Crystal; Space group; System; Method; Remark; Result
Nb2W4C3N3; P3m1; -; PET-OMat-S (machine-learned potential); -; lowest zone-center optical phonon frequency (negative if imaginary) 65.80 cm⁻¹
Fe2Pd7; P-62m; -; r²SCAN; -; atomic volume 14.6 A^3/atom
SiGeO4; I-4; +5.4% shear strain between [100] and [001]; HSEsol; -; calculated minimum vertical band gap 6.744 eV
V3Cr5; P4/mmm; -; PBEsol; -; E_form -0.09 eV/atom
MgZnGa2Al2O8; Imm2; (001) biaxial strain, ε = -1%; SevenNet-l3i5 (machine-learned potential); -; "E_strained − E_unstrained 1.428 meV atom⁻¹; average in-plane stress (tensile positive) -2.254 GPa"
CaAt2; P-3m1; (0001) biaxial strain, ε = +2%; rev-vdW-DF2; -; atomic volume 44.1 A^3/atom
CoNi2Cu3Al6; Pm; +4.5% biaxial (001) strain at constant perpendicular cell length; PBEsol; -; calculated VBM–CBM gap 0.00 eV
ZrTaV6; Amm2; lattice fixed to that of ZrTaNb6; MACE-MPA-0 (machine-learned potential); doubtful: a control may not isolate what it is meant to, or may not be quite as described; "G_VRH 23.19 GPa; E_Hill 61.73 GPa"